Calculated properties

Formula & Symmetry & Method & Volume per atom [A^3/atom] \\
\hline
Na2MgHfTe4 & P2/m & r2SCAN+rVV10 & 28 \\
monoclinic RhMo$_2$Ta$_6$ & C2/m & r²SCAN & 17 \\